Simulation summary

With transition-state theory on ωB97M(2)//PBE0-D3(BJ), we obtain for the gas-phase reaction V(NEt2)4 + NH3 → V(NH2)(NEt2)3 + HNEt2 (remark: not checked against measurements; the barrier from the reactants' complex may be much higher) a log10(k′/s⁻¹), with k′ the pseudo-first-order rate constant at 100 Pa co-reactant and 200 °C of -6.9, a log10(k′/s⁻¹), with k′ the pseudo-first-order rate constant at 100 Pa co-reactant and 300 °C of -5.4 and a log10(k′/s⁻¹), with k′ the pseudo-first-order rate constant at 100 Pa co-reactant and 400 °C of -4.4.